Computed values

compound	space group	case	functional	remark	result
a 3-atom Ta cluster on Ir(111)	-	lowest flat-lying form	r²SCAN+rVV10	-	minimum Ta-Ta interatomic distance in the cluster 2.85 Å; nearest-neighbour distance to surface Ir 2.50 Å; overall charge state of the cluster from Bader charge analysis 2.74 e; μ_spin(cluster), Hirshfeld 2.4 μB; cluster–support adhesion energy, E_adh (gas-phase cluster fixed in the adsorbed geometry as reference, positive for binding) 16.90 eV
low-density a-InGaZnO4 model with ρ = 5.24 g·cm⁻³	-	In atom (bonded to 5 O; 3.52 Å from the defect) at an O vacancy holding two H (charge +2; as one H on metal and a hydroxyl; the missing O was bonded to 2 Ga and 1 Zn; nearest metals Ga at 1.8 Å, Zn at 2.0 Å, Ga at 2.7 Å, Zn at 3.1 Å and Zn at 3.6 Å)	LAK on r²SCAN geometries	such values missed their lab check, which had only other elements; a learned potential made the glass	¹¹⁵In NQCC (C_Q) 160 MHz
CF2C(O)CHC(CF2)O/Cu(111)	-	-	rev-vdW-DF2	-	shortest O–Cu bond length between adsorbate and surface 1.99 Å; shortest C–Cu bond length between adsorbate and surface 2.04 Å; O-C bond length of the adsorbed species 1.28 Å; longest C-C bond length in the adsorbate 1.51 Å; largest C-F bond length inside the adsorbate 1.38 Å
beta-Si3N4	P63/m	Zr-for-Si substitution, charge -1, spin 1/2, about Cs symmetry, nucleus: Si with 4 N at 1.72 to 1.76 Å, 3.58 Å from the atom with the most spin, mean of 2 alike	PBEsol on HSE06 geometries	-	Voronoi atomic spin population ρ 0.006 electrons
gas-phase dissociative electron attachment e⁻ + InMe2(NEt2) → InMe(NEt2) + CH3⁻	-	-	ωB97M-V//ωB97X-D3(BJ)	not checked against measurements	E_th (thermochemical, 0 K) 2.70 eV
CoCp2 adsorbed on Ru(0001), with a quarter layer of O in hcp hollows (2×2)	-	coverage 0.99 per nm², intact	rev-vdW-DF2	not checked against measurements	adsorption energy (negative if bound) -1.59 eV
perovskite SrTiO3 with 1 Sr replaced by Ba in a supercell of 4 formula units	-	(001) film at -2% biaxial strain, space group Cmm2, pseudocubic axes a ≤ b, single domain at 0 K and fixed strain	r²SCAN+rVV10 with PBEsol's Born charges and ε∞	this method missed its lab check; a very soft mode makes the permittivity uncertain normal to the film; for one orientation of the dopants; the cell is polar, so this may be a frozen ferroelectric's response; its symmetry isn't settled; omits the quantum motion that keeps real SrTiO3 non-polar	mean static relative permittivity 79.8; lower bound on the static permittivity normal to the film 37.0; static dielectric constant along a 96.5; ε_b(0) 101; lower bound on the static permittivity along c 37.0
the reaction CH3NCHCH* → CH3NCHC* + H* on Co/Si-terminated CoSi(100)	-	-	optB88-vdW//rev-vdW-DF2	the same calculation in rev-vdW-DF2 missed its lab check; the barrier may be too low, as DFT didn't follow the whole path	activation energy (E_a) relative to the adsorbed reactant state 0.70 eV
HfI4 adsorbed on a bare Cu2O(111) slab	-	coverage 0.81 per nm², reacted: CuHfI4 (with Cu from the surface, on Cu and O)	rev-vdW-DF2//r²SCAN+rVV10	not checked against measurements; the surface is metastable, as it has a lower form; other products may be lower	reactive adsorption energy from the gas (negative if exothermic) -4.82 eV
dimerized Si(100)-(2×1) surface saturated with one H atom per dimer atom	-	reaction Si-H* + AsH3 → Si-AsH2* + H2, cell footprint 1.18 nm²	ωB97M-V//r²SCAN+rVV10	not checked against measurements	ΔE, separated reactants → adsorbed products -0.40 eV; overall reaction energy, separated reactants to separated products -0.36 eV; desorption energy E_des of the gas-phase product 0.04 eV
the gas-phase dissociation C2HF3 → CF2=CH + F	-	parent molecule: trifluoroethylene	B2GP-PLYP-D3(BJ)//ωB97X-D3(BJ)	not checked against measurements	BDE at 0 K 5.07 eV
pristine (001) facet of C54-type TiSi2	-	surface Si atom (bonded to 4 Ti and 2 Si, and to Mg of the adsorbate; level with the adsorbate-free surface's top heavy atom; one of 2 alike) beside intact adsorbed MgCp2, adsorbed at an areal density of 0.64/nm²	r²SCAN+rVV10	the thin slab distorts; the surface is metastable, as it has a lower form; partly dissociated, with a bond stretched by over 18%	shortest Si–Ti bond 2.55 Å; maximum Si–Ti bond length 2.78 Å; smallest bond length d(Si–Si) 2.58 Å; longest Si–Si bond length 2.60 Å; distance from surface Si to the bonded Mg atom of the adsorbate 2.87 Å
gaseous Sn(NH2)2	-	name: diamidotin	ωB97X-D3(BJ)	-	Hirshfeld atomic charge of Sn 0.37 e; q_Hirshfeld per amido ligand -0.19 e
wurtzite AlN	-	vacancy on the N sublattice, q = +3, defect density 1×10²⁰ cm⁻³, RTA at 300 K, without phonon-carrier scattering	HSE06 (partly with r²SCAN force constants) + T-matrix and Boltzmann transport	the same calculation in r2SCAN missed its lab check on dopants that give free carriers; the defect's scattering is probably a little low; a lower structure may have been missed; this charge state may not be the stable one	ν at 50% cumulative κ_L 3.1 THz; phonon mean free path (MFP) at which cumulative κ reaches 50% of the total 600 nm
(21-33) twin in hexagonal close-packed titanium	-	-	GGA-PBEsol	the same calculation in r2SCAN missed its lab check; a lower structure may exist; may depend on the cell's size; the boundary is a wide layer	GBE (grain boundary energy) 0.711 J/m^2
periclase (MgO)	-	Mg-site vacancy, charge +1, spin 3/2, about C2v symmetry, nucleus: O with 5 Mg at 2.01 to 2.05 Å, 3.07 Å from the atom with the most spin	HSE	HSE06, which gave the structure, may spread the hole too far; the sign means little, as η is near 1	¹⁷O quadrupole coupling constant -0.91 MHz; EFG asymmetry (V_xx − V_yy)/V_zz 0.99
the reaction H2* → 2 H* on Rh(111) precovered with 7.9 O per nm²	-	1.01 nm² cell	RPBE//rev-vdW-DF2	the layer rearranges into a higher form than its reference, and a lower one may exist; the search may have missed a lower arrangement of the layer; getting through the layer probably has a higher barrier	activation energy (E_a) relative to the adsorbed reactant state 0.45 eV; reverse E_a relative to isolated adsorbed products 0.53 eV; apparent activation energy relative to the gas-phase reactant 0.47 eV
LaF3(0001)	-	reaction La(C2H5)2* + F* → La vacancy + LaF(C2H5)2(g) at a top La atom (originally bonded to 9 F), simulation cell with a 1.33 nm² cross-section parallel to the surface	RPBE//r²SCAN+rVV10	not checked against measurements; a state may be metastable	energy change on desorption of the etch product 1.96 eV
gas-phase dissociative ionization e⁻ + AlH2(NMe3) → AlH(NMe3) + H⁺ + 2 e⁻	-	-	CCSD(T)//ωB97X-D3(BJ)	not checked against measurements	E_th (thermochemical, 0 K) 16.13 eV
reaction Ni(iPr-dad)2(g) + 2 SiH4(g) → NiSi2(s) + iPr-dad(g) + CH3CHCH2(g) + CH2CCH2(g) + 2 HCN(g) + 6 H2(g)	-	iPr-dad: 1,4-diisopropyl-1,4-diazabutadiene	rev-vdW-DF2	this method missed its lab check, putting depositions too far uphill	ZPE-uncorrected reaction energy (electronic energies only) 5.06 eV; reaction Gibbs energy at 200 °C with all gaseous species at partial pressures of 1 bar -1.52 eV; reaction Gibbs energy at 300 °C with all gaseous species at partial pressures of 1 bar -2.70 eV; reaction Gibbs energy at 400 °C with all gaseous species at partial pressures of 1 bar -3.89 eV
Ga dangling bond (backed by three N) with Si in place of the Ga near the interface of Al2O3 on Al0.25Ga0.75N(0001)	-	in the Al0.25Ga0.75N, 0.8 Å away from interface 1 with Al2O3, gallium face (0001)	HSE	one site in one model; this method missed its lab check	isotropic HFCC (29Si) of the atom with the largest spin population, charge state +1 -761.7 MHz
gas-phase reaction Si(CH3)3(OH) → Si(CH2)(CH3)2 + H2O	-	-	ωB97M-V//PBE0-D3(BJ)	not checked against measurements	Δ_rH(298 K) 315.9 kJ/mol
amorphous Al2O3 with 7.2 OH per nm²	-	reaction O-H* + MoO2Cl2 → O-MoO2Cl* + HCl at a full inhibitor layer of butyltrihydroxysilane (bound by Si(nBu)(OH)3 + OH* → SiC4H11O3* + H2O; 3.6 per nm²), 1.11 nm² cell, gas at 10 Pa	transition-state theory on rev-vdW-DF2//r²SCAN+rVV10	not checked against measurements; from a constrained structure, not a true saddle; one patch of a glass that a learned potential made; the slab has a lower form; with estimated vibrations	log10 of the forward rate constant from the adsorbed state (s⁻¹) at 400 °C 5.2
Ta	Im-3m	B interstitial defect	RPBE	not checked against measurements	ΔE_f relative to the most stable B site 0.00 eV